Task: estimate the r²SCAN+rVV10 result for In₄Se₂S (Pnnm) (temperature: 300).
Answer: lattice thermal conductivity along c at 300 K by the Boltzmann equation in r2SCAN 1.44 W/(m K)

Q: What does r²SCAN+rVV10 give for AuSbTe (C2/c) (temperature: 300)?
A: The lattice thermal conductivity along c at 300 K by the Boltzmann equation in r2SCAN is 2.93 W/(m K).

Q: What does r²SCAN+rVV10 give for Lu₂O₂Se (P3̄m1) (temperature: 300)?
A: The lattice thermal conductivity along c at 300 K by the Boltzmann equation in r2SCAN is 11.41 W/(m K).

Q: What does DFT-r2SCAN give for BaAs2O6 (P-31m) (temperature: 300)?
A: The lattice thermal conductivity along c at 300 K by the Boltzmann equation in r2SCAN is 5.33 W/(m K).

Q: What does DFT-r2SCAN give for La2MgGeO6 (R-3) (temperature: 300)?
A: The lattice thermal conductivity along c at 300 K by the Boltzmann equation in r2SCAN is 3.71 W/(m K).

Task: estimate the DFT-r2SCAN result for MgAl₃SiAs₅ (C222₁) (temperature: 300).
Answer: lattice thermal conductivity along c at 300 K by the Boltzmann equation in r2SCAN 35.00 W/(m K)

Q: What does r²SCAN+rVV10 give for CuZn₂GaS₄ (I4̄) (temperature: 300)?
A: The lattice thermal conductivity along c at 300 K by the Boltzmann equation in r2SCAN is 17.22 W/(m K).

Q: What does DFT-r2SCAN give for AuInGeTe₄ (I4̄) (temperature: 300)?
A: The lattice thermal conductivity along c at 300 K by the Boltzmann equation in r2SCAN is 0.78 W/(m K).

Task: estimate the DFT-r2SCAN result for BeBON (R3m) (temperature: 300).
Answer: lattice thermal conductivity along c at 300 K by the Boltzmann equation in r2SCAN 257.77 W/(m K)

Task: estimate the r²SCAN+rVV10 result for MgGeN₂ (I4̄2d) (temperature: 300, grain: 20).
Answer: lattice thermal conductivity along c at 300 K by the Boltzmann equation in r2SCAN 72.48 W/(m K)

Q: What does DFT-r2SCAN give for Ca₂LuInTe₄ (Cmmm) (temperature: 300)?
A: The lattice thermal conductivity along c at 300 K by the Boltzmann equation in r2SCAN is 2.73 W/(m K).

Task: estimate the DFT-r2SCAN result for MgZnS2 (I-42d) (temperature: 300).
Answer: lattice thermal conductivity along c at 300 K by the Boltzmann equation in r2SCAN 15.43 W/(m K)